| crystal | symmetry | method | result |
|---|---|---|---|
| Au4Cu2LiZn2 | C2/m, monoclinic | WC | DOS within ~0.4 eV of E_F 0.265 states/eV per atom |
| TaNb2MoAs8 | Pm, monoclinic | PET-OMat-S (machine-learned potential) | polycrystalline shear wave velocity 3.115 km s⁻¹; Debye temperature from elastic wave velocities 390.5 K |